Relaxed structures from a DFT study of the ligand transfer F* + Si(CH3)4 → CH3* + SiF(CH3)3, which hands CH3 to a top Sn atom (originally bonded to 5 O and 1 F) on fluorinated rutile SnO2(110), with 9.3 F per nm²

They can include metastable forms and reference structures, such as a clean host or a free molecule. Learned potentials proposed many of the starting structures, and made any amorphous part.

A slab (C4F24H12O84SiSn48), relaxed in r2SCAN+rVV10 with the first 78 atoms held:
173
Lattice="11.7086 0 0 4.0184 10.9974 0 0 0 32.5" pbc="T T F"
F 2.622 1.834 6.001
F 5.241 3.667 6.001
F 7.865 5.499 6.001
F 10.487 7.33 6.001
F 13.108 9.16 6.001
F 4.019 10.996 6
F 7.162 0.92 6.77
F 9.783 2.751 6.77
F 12.404 4.586 6.769
F 3.317 6.419 6.77
F 5.939 8.251 6.77
F 8.559 10.085 6.769
Sn 11.705 0.003 7.896
Sn 2.618 1.837 7.897
Sn 5.239 3.67 7.898
Sn 7.86 5.502 7.898
Sn 10.481 7.336 7.897
Sn 13.102 9.168 7.897
O 9.626 0.187 8.003
O 4.697 1.655 8.011
O 12.247 2.02 8.004
O 7.318 3.487 8.01
O 3.159 3.853 8.006
O 9.939 5.321 8.011
O 5.781 5.686 8.006
O 12.56 7.154 8.012
O 8.402 7.519 8.005
O 3.473 8.987 8.01
O 11.023 9.352 8.005
O 6.094 10.82 8.011
Sn 5.851 0.004 8.1
Sn 8.472 1.837 8.101
Sn 11.093 3.67 8.098
Sn 13.714 5.503 8.1
Sn 4.627 7.336 8.1
Sn 7.248 9.169 8.099
O 7.161 0.921 9.353
O 9.782 2.755 9.352
O 12.402 4.587 9.352
O 3.316 6.42 9.352
O 5.937 8.254 9.352
O 8.558 10.087 9.352
O 11.704 0.006 9.982
O 2.617 1.838 9.983
O 5.239 3.671 9.983
O 7.86 5.503 9.983
O 10.481 7.336 9.983
O 13.102 9.17 9.983
Sn 1.308 0.92 11.277
Sn 3.929 2.753 11.277
Sn 6.55 4.586 11.278
Sn 9.171 6.419 11.278
Sn 11.792 8.252 11.277
Sn 14.413 10.085 11.277
O 9.217 0.772 11.363
Sn 7.162 0.921 11.416
O 5.106 1.071 11.364
O 11.839 2.604 11.364
Sn 9.783 2.753 11.415
O 7.727 2.903 11.363
O 2.751 4.437 11.364
Sn 12.404 4.586 11.414
O 10.348 4.736 11.364
O 5.373 6.27 11.362
Sn 3.317 6.42 11.415
O 12.969 6.569 11.362
O 7.994 8.103 11.363
Sn 5.938 8.252 11.415
O 3.882 8.402 11.363
O 10.614 9.936 11.362
Sn 8.559 10.085 11.415
O 6.503 10.235 11.362
O 11.706 0.004 12.594
O 2.618 1.837 12.595
O 5.239 3.671 12.595
O 7.86 5.504 12.595
O 10.482 7.336 12.595
O 13.102 9.169 12.594
O 7.165 0.916 13.468
O 9.775 2.743 13.456
O 12.408 4.585 13.451
O 3.317 6.417 13.454
O 5.938 8.249 13.451
O 8.572 10.089 13.455
Sn 11.708 0.004 14.629
Sn 2.619 1.834 14.625
Sn 5.243 3.671 14.636
Sn 7.859 5.498 14.634
Sn 10.483 7.334 14.623
Sn 13.105 9.167 14.629
O 9.652 0.151 14.698
O 4.675 1.69 14.695
O 12.271 1.985 14.679
O 7.296 3.518 14.682
O 3.184 3.818 14.695
O 9.915 5.351 14.677
O 5.804 5.654 14.678
O 12.54 7.185 14.678
O 8.427 7.483 14.689
O 3.453 9.018 14.68
O 11.05 9.316 14.698
O 6.072 10.85 14.672
Sn 5.862 0.011 14.801
Sn 8.465 1.83 14.8
Sn 11.091 3.667 14.758
Sn 13.715 5.501 14.772
Sn 4.628 7.335 14.77
Sn 7.252 9.168 14.756
O 7.163 0.924 16.123
O 9.789 2.761 16.063
O 12.395 4.59 16.062
O 3.317 6.423 16.069
O 5.937 8.255 16.063
O 8.545 10.087 16.056
O 2.6 1.83 16.683
O 5.253 3.682 16.699
O 7.852 5.496 16.695
O 10.5 7.307 16.678
O 13.122 9.15 16.691
O 4.039 10.987 16.691
Sn 3.92 2.75 17.909
Sn 9.175 6.422 17.916
Sn 11.795 8.244 17.926
Sn 14.426 10.081 17.933
O 9.281 0.739 18.035
Sn 1.309 0.916 17.951
O 5.049 1.094 18.033
O 11.868 2.57 18.045
O 2.766 4.403 18.032
Sn 6.557 4.58 17.989
O 8.021 8.078 18.023
O 10.622 9.863 18.007
Sn 9.793 2.751 18.141
O 7.729 2.959 18.066
Sn 12.403 4.585 18.147
O 10.324 4.764 18.064
O 5.397 6.23 18.057
O 12.951 6.6 18.06
Sn 5.946 8.243 18.146
O 3.866 8.428 18.067
Sn 8.557 10.082 18.13
O 6.479 10.261 18.071
Sn 3.321 6.411 18.152
Sn 7.163 0.911 18.273
F 2.609 1.848 19.272
F 5.187 3.654 19.265
F 7.859 5.602 19.258
F 10.485 7.326 19.264
F 13.092 9.184 19.273
F 4.026 10.992 19.284
F 8.62 10.087 20.042
F 9.829 2.7 20.056
F 12.395 4.578 20.052
F 3.329 6.399 20.056
F 5.979 8.221 20.053
C 7.175 0.837 20.405
H 8.079 1.339 20.739
H 11.161 10.787 20.694
H 6.288 1.357 20.756
F 7.161 3.844 20.953
H 9.899 4.885 21.374
H 9.047 6.448 21.446
H 6.098 6.502 21.934
C 9.22 5.503 21.966
Si 7.629 4.61 22.315
C 6.246 5.769 22.732
H 5.304 5.234 22.872
H 9.733 5.743 22.901
H 8.673 2.585 23.257
C 7.869 3.258 23.565
H 6.961 2.667 23.696
H 6.456 6.322 23.65
H 8.14 3.672 24.539

A slab (CF23H3O84Sn48), relaxed in r2SCAN+rVV10 with the first 78 atoms held:
159
Lattice="11.7086 0 0 4.0184 10.9974 0 0 0 32.5" pbc="T T F"
F 2.622 1.834 6.001
F 5.241 3.667 6.001
F 7.865 5.499 6.001
F 10.487 7.33 6.001
F 13.108 9.16 6.001
F 4.019 10.996 6
F 7.162 0.92 6.77
F 9.783 2.751 6.77
F 12.404 4.586 6.769
F 3.317 6.419 6.77
F 5.939 8.251 6.77
F 8.559 10.085 6.769
Sn 11.705 0.003 7.896
Sn 2.618 1.837 7.897
Sn 5.239 3.67 7.898
Sn 7.86 5.502 7.898
Sn 10.481 7.336 7.897
Sn 13.102 9.168 7.897
O 9.626 0.187 8.003
O 4.697 1.655 8.011
O 12.247 2.02 8.004
O 7.318 3.487 8.01
O 3.159 3.853 8.006
O 9.939 5.321 8.011
O 5.781 5.686 8.006
O 12.56 7.154 8.012
O 8.402 7.519 8.005
O 3.473 8.987 8.01
O 11.023 9.352 8.005
O 6.094 10.82 8.011
Sn 5.851 0.004 8.1
Sn 8.472 1.837 8.101
Sn 11.093 3.67 8.098
Sn 13.714 5.503 8.1
Sn 4.627 7.336 8.1
Sn 7.248 9.169 8.099
O 7.161 0.921 9.353
O 9.782 2.755 9.352
O 12.402 4.587 9.352
O 3.316 6.42 9.352
O 5.937 8.254 9.352
O 8.558 10.087 9.352
O 11.704 0.006 9.982
O 2.617 1.838 9.983
O 5.239 3.671 9.983
O 7.86 5.503 9.983
O 10.481 7.336 9.983
O 13.102 9.17 9.983
Sn 1.308 0.92 11.277
Sn 3.929 2.753 11.277
Sn 6.55 4.586 11.278
Sn 9.171 6.419 11.278
Sn 11.792 8.252 11.277
Sn 14.413 10.085 11.277
O 9.217 0.772 11.363
Sn 7.162 0.921 11.416
O 5.106 1.071 11.364
O 11.839 2.604 11.364
Sn 9.783 2.753 11.415
O 7.727 2.903 11.363
O 2.751 4.437 11.364
Sn 12.404 4.586 11.414
O 10.348 4.736 11.364
O 5.373 6.27 11.362
Sn 3.317 6.42 11.415
O 12.969 6.569 11.362
O 7.994 8.103 11.363
Sn 5.938 8.252 11.415
O 3.882 8.402 11.363
O 10.614 9.936 11.362
Sn 8.559 10.085 11.415
O 6.503 10.235 11.362
O 11.706 0.004 12.594
O 2.618 1.837 12.595
O 5.239 3.671 12.595
O 7.86 5.504 12.595
O 10.482 7.336 12.595
O 13.102 9.169 12.594
O 7.162 0.92 13.468
O 9.772 2.746 13.456
O 12.406 4.588 13.451
O 3.317 6.419 13.454
O 5.936 8.251 13.451
O 8.57 10.093 13.455
Sn 11.706 0.005 14.629
Sn 2.617 1.836 14.628
Sn 5.239 3.671 14.631
Sn 7.861 5.503 14.63
Sn 10.48 7.335 14.629
Sn 13.103 9.169 14.63
O 9.65 0.152 14.694
O 4.673 1.69 14.695
O 12.27 1.987 14.677
O 7.294 3.522 14.694
O 3.182 3.82 14.685
O 9.916 5.352 14.676
O 5.805 5.654 14.684
O 12.537 7.186 14.683
O 8.425 7.486 14.678
O 3.451 9.019 14.682
O 11.048 9.317 14.695
O 6.072 10.852 14.676
Sn 5.86 0.011 14.801
Sn 8.463 1.831 14.799
Sn 11.091 3.669 14.757
Sn 13.714 5.503 14.771
Sn 4.628 7.337 14.771
Sn 7.251 9.17 14.757
O 7.162 0.924 16.121
O 9.79 2.761 16.061
O 12.4 4.585 16.062
O 3.317 6.42 16.066
O 5.94 8.255 16.063
O 8.548 10.08 16.059
O 2.599 1.842 16.688
O 5.235 3.68 16.692
O 7.862 5.519 16.691
O 10.482 7.313 16.688
O 13.113 9.158 16.691
O 4.033 10.995 16.69
Sn 1.308 0.92 17.949
Sn 3.921 2.753 17.927
Sn 6.554 4.592 17.935
Sn 11.79 8.245 17.926
Sn 14.42 10.086 17.933
O 9.276 0.744 18.041
O 5.046 1.097 18.027
O 11.864 2.572 18.049
O 7.722 2.967 18.049
O 2.775 4.406 18.042
O 5.395 6.237 18.046
Sn 9.171 6.419 17.95
O 12.948 6.601 18.047
O 3.859 8.433 18.05
O 10.621 9.869 18.022
Sn 9.789 2.756 18.136
Sn 12.405 4.586 18.147
O 10.327 4.769 18.056
Sn 3.317 6.419 18.15
O 8.016 8.07 18.053
Sn 5.938 8.251 18.148
Sn 8.555 10.081 18.134
O 6.481 10.266 18.057
Sn 7.159 0.918 18.271
F 2.608 1.848 19.278
F 5.245 3.656 19.271
F 7.855 5.518 19.281
F 10.488 7.325 19.278
F 13.088 9.185 19.27
F 4.027 10.993 19.28
F 9.78 2.737 20.048
F 12.412 4.584 20.048
F 3.318 6.417 20.05
F 5.944 8.251 20.049
F 8.613 10.115 20.043
C 7.149 0.911 20.404
H 6.248 1.426 20.73
H 8.047 1.424 20.74
H 11.137 10.873 20.733
